At the r2SCAN meta-GGA level, SnPtS2Se2 [Imm2] (remark: without LO-TO splitting) shows a highest-frequency Γ mode without LO–TO splitting of 320 cm-1.